Computed values

1. CaAgSeCl (space group R3̄m): SevenNet-0+D3(BJ) (machine-learned potential) lowest zone-center optical phonon frequency (negative if imaginary) 49.04 1/cm
2. Sc₃CoPd₂Ag₃Zn₃ (space group Imm2): HSE cell volume per atom 16.7 A^3/atom
3. Al3AsSb2 (space group P3m1), at 2 GPa: r²SCAN theoretical band gap E_g 0.92 eV
4. NaLaTe₂ (space group R3̄m): r²SCAN+D4 enthalpy of formation -1.66 eV/atom
5. Pt₂Al₃ (space group I4/mmm): GGA-PBEsol cell volume per atom 14.7 A^3/atom
6. Co₄Ni₅ (space group I4/mmm): PBEsol+DMFT long-time d-shell moment in the paramagnet (maximum over sites) 1.036 Bohr magnetons, largest instantaneous d-shell moment m_inst 1.677 Bohr magnetons, quasiparticle mass renormalisation 2.492
7. In₄AsBi₃ (space group R3m): SevenNet-l3i5 (machine-learned potential) bulk modulus 40 GPa
8. CdN₆ (space group C2), +2.4% axial strain in the [100] direction: GGA-PBEsol lowest zone-center optical phonon frequency (negative if imaginary) 49.05 1/cm, ⟨ε_∞⟩ 3.461, directionally averaged long-wavelength refractive index 1.860
9. Ge₂Si (space group I4̄m2), applied [001]–[110] shear of +1.5%: B1WC theoretical smallest valence-to-conduction band gap at the same k-point 1.104 eV
10. SrGeSSe (space group P4/mmm): WC cell volume per atom 24.8 A^3/atom
11. Mo₃S₄Se₂ (space group P3m1), at the lattice parameters of Zr₃S₄Se₂: r²SCAN+rVV10 (remark: doubtful: two programs disagree under rVV10) magnetization M 0.67 μB/atom
12. NbInO₂ (space group R3̄m): GGA-PBEsol electronic density of states near the Fermi level (within about 0.2 eV) 0.459 states/eV per atom, mean carrier speed at the Fermi energy 4.984 10⁵ m/s